DFT results

According to HSEsol, Pt2Zr [Immm, no. 71] (remark: without LO-TO splitting) has a highest Γ-point phonon frequency of 171 cm-1.